BeTl2GeTe4 [I-42m], I-42m chemical order, 33% hetero-pairs; HSE06 hybrid DFT; density of states within about 0.4 eV of the Fermi level: 0.189 states/eV per atom